## tantalum vanadium germanide (TaVGe) in I4/mmm
WC results
remark: doubtful: it includes the strain energy of another functional's geometry
E_f: -0.37 eV per atom